Simulation summary

hybrid DFT (HSE06) predicts that a substitutional La impurity at the Si site in ZrSiO4 (space group I41/amd) has a distance from the La atom to its nearest neighbour, O (charge +3) of 2.05 Å, a displacement of the La atom from the lattice site (charge +3) of 1.22 Å, a distance from the La atom to its nearest neighbour, O (charge +2) of 2.15 Å, a displacement of the La atom from the lattice site (charge +2) of 0.72 Å, a distance from the La atom to its nearest neighbour, O (charge +1) of 2.12 Å and a displacement of the La atom from the lattice site (charge +1) of 0.73 Å. DD-RSH-CAM gives La on Be's site in wurtzite BeO (space group P63mc) (remark: this charge state isn't settled) a distance from the La atom to its nearest neighbour, O (charge -1) of 2.21 Å, a displacement of the La atom from the lattice site (charge -1) of 0.24 Å, a distance from the La atom to its nearest neighbour, O (charge -2) of 2.19 Å, a displacement of the La atom from the lattice site (charge -2) of 0.35 Å, a distance from the La atom to its nearest neighbour, O (charge -3) of 2.21 Å and a displacement of the La atom from the lattice site (charge -3) of 0.34 Å. DFT (r2SCAN) gives La on Hf's site in HfZrO4 (space group P21) (an ordered alloy) a distance from the La atom to its nearest neighbour, O (charge +1) of 2.30 Å and a displacement of the La atom from the lattice site (charge +1) of 0.25 Å. hybrid DFT (HSE06) gives a substitutional La impurity at the Mg site in MgO (space group Fm-3m) (remark: this charge state isn't settled) a distance from the La atom to its nearest neighbour, O (charge +1) of 2.27 Å and a displacement of the La atom from the lattice site (charge +1) of 0.01 Å. hybrid DFT (HSE06) gives a substitutional La impurity at the Ti site in cubic SrTiO3 a distance from the La atom to its nearest neighbour, O (charge +1) of 2.22 Å, a displacement of the La atom from the lattice site (charge +1) of 0.42 Å, a distance from the La atom to its nearest neighbour, O (charge -1) of 2.22 Å and a displacement of the La atom from the lattice site (charge -1) of 0.02 Å.